Simulation summary

| Crystal | Theory | Result |
|---|---|---|
| In substituting for Si in plane 2 (site 1, 4 Si neighbors) at the a-Ti0.50Si0.50/Si interface, sample 19 | r2SCAN (VASP, relaxed, spin orbit: False) | segregation energy relative to the bulk -1.76 eV; ΔSBH for electrons 0.0221 eV; volume change on adding the dopant 1.63 Å3 |
| Ga for Si in plane 3 (site 2, with 1 Ge and 3 Si as neighbours) at a contact of amorphous Ti0.33(Si,Ge)0.67 on Si0.5Ge0.5, sample 4 | HSE06 (VASP, unrelaxed, k points: 2) | segregation energy relative to the bulk -0.687 eV; ΔSBH for electrons 0.591 eV |
| substitutional Ga on Si site 8 (7 Ti and 2 Si neighbors) in the film of the amorphous Ti0.50Si0.50/Si contact (sample 23) | r2SCAN (VASP, relaxed) | segregation energy relative to the bulk -0.414 eV; ΔSBH for electrons 0.000835 eV; volume change on adding the dopant 1.59 Å3 |
| As substituting for Si in plane 2 (site 1, 4 Si neighbors) at the a-Ti0.50Si0.50/Si interface, sample 14 | r2SCAN (VASP, relaxed) | segregation energy relative to the bulk -0.602 eV; ΔSBH for electrons -0.0776 eV; volume change on adding the dopant 2.49 Å3 |